Calculated properties

α-Al2O3, (N_O–N_O) defect complex, charge -1, spin 1/2, about C1 symmetry, nucleus: Al with 2 N at 1.84 to 1.99 Å and 4 O at 1.87 to 2.09 Å, 1.99 Å from the atom with the most spin; HSE06 hybrid DFT (remark: the isotropic part lacks core polarization); smallest-magnitude principal value of the ²⁷Al hyperfine tensor -26.2 MHz; intermediate-magnitude principal value of the ²⁷Al hyperfine tensor -33.2 MHz; largest-magnitude principal value of the ²⁷Al hyperfine tensor -33.6 MHz
amorphous In-Ga-O with In:Ga = 1:1, Ga atom (bonded to 4 O at 1.80 to 1.91 Å) (the higher in coupling of 2 such), pristine structure from quench run 1; r²SCAN with semicore states (remark: such values missed their lab check; a learned potential made the glass); ⁷¹Ga quadrupolar coupling constant C_Q -18.1 MHz
aluminum antimonide AlSb, point defect H_i, in the q = -1 charge state; HSE06 hybrid DFT (remark: rough, as an atom is too loosely held to be harmonic); k_stretch(H–Al) for the 2 nearest Al atoms 1.4 eV/Å²; radial force constant of the shortest H–Sb pair 1.3 eV/Å²; H–Al stretching force constant for the 3rd to 4th nearest Al atoms -0.2 eV/Å²; H–Sb stretching force constant for the 2nd to 5th nearest Sb atoms 0.7 eV/Å²; bond-stretching force constant k between H and its 6th closest Sb atom 0.1 eV/Å²
the reaction cyclo[CCHCHCHCH]* → CHCHCHCCH* on Ru(10-11); RPBE//rev-vdW-DF2 (remark: not checked against measurements); reaction energy at infinite separation of the adsorbed species -0.42 eV
gas-phase dissociation disilazane → SiH3NHSiH2 + H; r²SCAN-D4//ωB97X-D3(BJ) (remark: not checked against measurements); bond dissociation energy at 0 K 3.66 eV
rs-MgO (16-f.u. supercell, 4 Mg replaced with Be), (001) layer commensurately strained to VN, single SQS realization, P1 space group; HSE06 on r²SCAN+rVV10 geometries (remark: not checked against measurements); theoretical E_g 6.61 eV
α-cristobalite SiO2(101) with 4.9 single silanols per nm², reaction O-SiH(NMe2)2* + NH2 → O-Si(NMe2)2* + NH3 (hydrogen abstraction by a radical; following O-H* + SiH(NMe2)3 → O-SiH(NMe2)2* + HNMe2; the grafted Si is bonded to one O of the surface), 1.63 nm² cell; RPBE//r²SCAN+rVV10 (remark: not checked against measurements); E_rxn (non-interacting reactants to non-interacting products) -0.80 eV; E(adsorbed products before desorption) − E(separated reactants) -1.03 eV; volatile by-product desorption energy 0.23 eV
the reaction CHCHCHCHCH* + O* → CHCHCHCHC* + OH* on Rh(111); rev-vdW-DF2 (remark: not checked against measurements); reaction energy at infinite separation of the adsorbed species 0.04 eV
Ta(N(CH3)2)4(ad) → Ta(N(CH3)2)3(ad) + N(CH3)2(ad) on TaSi2(10-12) (Si-terminated); r²SCAN+rVV10//rev-vdW-DF2 (remark: the same calculation in rev-vdW-DF2 missed its lab check); E_TS − E_IS, with the adsorbed reactant as initial state 0.59 eV
monoclinic HfO2 (P21/c), Ti on Hf's site next to interstitial H, charge 0, spin 1/2, about C1 symmetry, nucleus: O with 1 H at 0.99 Å, 1 Ti at 2.15 Å and 2 Hf at 2.18 to 2.25 Å, 2.15 Å from the atom with the most spin; HSE06 hybrid DFT; ¹⁷O principal hyperfine coupling constant (smallest in magnitude) 1.49 MHz; ¹⁷O HFC principal value A_ii (second largest in magnitude) 3.82 MHz; ¹⁷O principal hyperfine coupling constant (largest in magnitude) 4.42 MHz; core spin-polarisation contribution to A_iso(¹⁷O) -0.50 MHz
wurtzite-type Al0.83Sc0.17N with gallium substituted on 50% of the cation sites, stress-free, Ga24Al16Sc8N48 SQS supercell, one configuration; r2SCAN meta-GGA (remark: the same calculation in r2SCAN+rVV10 missed its lab check); high-frequency dielectric constant perpendicular to the c axis 5.15; ε_∞,∥ 5.31
B2H6 adsorbed on clean Ge(100)-(2×2), primitive cell, buckled dimers, adsorbed as the whole molecule, 0.78 per square nanometre; r²SCAN+rVV10 (remark: at best metastable, as a reacted form is lower in r2SCAN+rVV10); shortest bond from adsorbate H to surface Ge 2.10 angstrom; largest B-H bond length change upon adsorption 0.028 angstrom
GaP (F-43m), Tl on Ga's site at the coherent twin boundary on (111), a rotation twin, charge 0, relative to its site in the bulk; PBEsol on rescaled r²SCAN geometries (VASP) (remark: not checked against measurements); E_site (hexagonal stacking, 1.2 Å from the fault midplane toward the anion face) -0.030 eV; relative energy of the site with local cubic stacking 2.0 Å from the fault midplane on the cation-face side -0.001 eV
single rhenium adatom on suspended monolayer PtSe2 (1T polytype) without defects; RPBE on r²SCAN+rVV10 geometries (remark: not checked against measurements; may not be converged); through-sheet diffusion barrier from the deepest site 1.16 eV
an isolated pair of neutral B and Mo atoms, lowest electronic state found, the interaction energy over the bare nuclei's repulsion; scalar-relativistic r²SCAN (remark: not checked against measurements); screening function φ(0.9 Å) 0.0169; screening function φ(1 Å) 0.0109; screening function φ(1.1 Å) 0.00687; screening function φ(1.2 Å) 0.00416; screening function φ(1.3 Å) 0.00222; screening function φ(1.4 Å) 0.000841
amorphous Si3N4 with 4.3 NH2 and 4.3 NH per 100 Å² of surface, reaction N-H* + Hf(NMe2)4 → N-Hf(NMe2)3* + HNMe2 (Hf(NMe2)4 = tetrakis(dimethylamido)hafnium) at a full inhibitor layer of dichlorodimethylsilane (bound by SiMe2Cl2 + H* → SiC2H6Cl* + HCl; 2.6 per nm²), less one molecule per cell,, surface cell area 1.16 nm², p = 10 Pa; transition-state theory on rev-vdW-DF2//r²SCAN+rVV10 (remark: not checked against measurements; its edge-sharing tetrahedra may be unusually reactive; one patch of a glass that a learned potential made; the slab has a lower form; with estimated vibrations); log10 of the net rate per site in s⁻¹ at 150 °C, for this reaction in the absence of competing ones -10.0; log10 of the net rate per site in s⁻¹ at 250 °C, for this reaction in the absence of competing ones -9.3; log10 of the net rate per site in s⁻¹ at 350 °C, for this reaction in the absence of competing ones -8.8